At the HISS level, tulameenite (FePt2Cu) shows a mean density of states in a window of roughly ±0.2 eV centred on EF of 0.273 states/eV per atom, an electron spin polarization in an energy window around EF of -14.22 % and a largest on-site spin moment of 3.545 Bohr magnetons.

At the PBEsol level, BaSr2CaSeS3 (space group Pm) shows a formation energy of -2.12 eV/atom.

According to r2SCAN, MoS3 (space group Imma) (+1% biaxial strain in the (001) plane) has a volume of 19.4 Å³ per atom.

At the rVV10 level, MnCoNi4 (space group Pmm2) shows a mean density of states in a window of roughly ±0.2 eV centred on EF of 1.434 states/eV per atom, an electron spin polarization in an energy window around EF of -34.36 % and a largest on-site spin moment of 2.945 Bohr magnetons.

According to rev-vdW-DF2, InGaAl2Sb4 (space group Pmm2) (remark: doubtful: it includes the strain energy of another functional's geometry) has a formation energy of -0.14 eV/atom.

At the r2SCAN level, Lu2PdPtP2 (space group Cm) shows a volume of 18.1 Å³ per atom.

According to HSE06, Cu2Al3 (space group P-3m1) has a mean density of states in a window of roughly ±0.2 eV centred on EF of 0.195 states/eV per atom.

At the HSE06 level, ZrTaGaC (space group P-3m1) shows a formation energy of -0.75 eV/atom.